{"formula": "InAl2P3", "sg": "R3", "case": "neutral Vac_P center (site 1 of 4), 48-atom cell", "xc": "PBEsol", "calculated widest gap near the Fermi level [eV]": 1.067, "calculated gap between filled and empty levels [eV]": 0.000}
{"formula": "LaIrCoSi2", "sg": "I-4m2", "case": "Zn_Co center, 1 in 5", "xc": "PBEsol", "substitution energy [eV]": 1.05}
{"formula": "Sn2Ge3C", "sg": "P3m1", "case": "B_C center, 1 in 4", "xc": "PET-MAD-S 1.6 (machine-learned potential)", "substitution energy [eV]": -1.30}
{"formula": "Nb4CoAs", "sg": "P4/mcc", "xc": "PBEsol", "calculated band gap [eV]": 0.00}
{"formula": "calcium titanate-type magnesium aluminate", "case": "Co_Mg center, 1 in 6", "xc": "r2SCAN", "net spin moment of the cell [μB]": 3, "largest spin moment on one atom [μB]": 2.625}
{"formula": "ordered Ba0.5Ca0.5ZnGa", "sg": "P-3m1", "case": "neutral Vac_Zn center, 24-atom cell, from the pure elements", "xc": "PBEsol", "remark": "doubtful", "formation energy [eV]": 1.18}
{"formula": "Ba3In2As3P", "sg": "Cm", "xc": "r2SCAN", "formation energy [eV per atom]": -1.02}
{"formula": "SiO2", "sg": "Ibam", "case": "Cd substituting for Si (site 2 of 2), 8.33% Cd", "xc": "r2SCAN", "net spin moment of the cell [μB]": 2, "largest spin moment on one atom [μB]": 0.468}
{"formula": "Th2N2Se", "sg": "P-3m1", "case": "(11-20) face, 8.0 Å film", "xc": "MACE-MPA-0 (machine-learned potential)", "surface energy [J/m²]": 1.08}
{"formula": "Fe2CoGe", "sg": "F-43m", "xc": "PBEsol", "density of states within about 0.4 eV of the Fermi level [states/eV per atom]": 0.641, "spin polarisation near the Fermi level [%]": 0.07, "largest spin moment on one atom [μB]": 2.658}
{"formula": "In6PAs3Sb2", "sg": "P-4m2", "case": "neutral P_i center, 24-atom cell, from the pure elements", "xc": "PET-OMat-S (machine-learned potential)", "formation energy [eV]": 1.79}
{"formula": "Ta2NbP3", "sg": "R32", "case": "(10-10) surface, 4.9 Å film", "xc": "HSE06", "work function [eV]": 4.37}
{"formula": "TaRu3", "case": "(0001) thin film, about 9 Å thick, with Rh for the outermost Ru", "xc": "N12-SX", "calculated band gap [eV]": 0.00}
{"formula": "KAg2SbSe4", "sg": "I-42m", "xc": "r2SCAN", "lattice constant a [Å]": 7.162, "lattice constant c [Å]": 9.013}
{"formula": "Sc3Zn4Al2", "sg": "C2/m", "case": "(010) face, 8.6 Å film", "xc": "r2SCAN", "work function [eV]": 4.26}
{"formula": "Mo3ReS4Se4", "sg": "P3m1", "case": "I_Se center (site 3 of 4), 1 in 12", "xc": "rVV10", "density of states within about 0.4 eV of the Fermi level [states/eV per atom]": 0.481}